DFT results

ZnCd₂S₂Te (space group No. 8); PBEsol+D3(BJ) (remark: doubtful: it includes the strain energy of another functional's geometry); mixing energy relative to Zn₃S₂Te and Cd₃S₂Te in the Imm2 structure: 10.98 meV atom⁻¹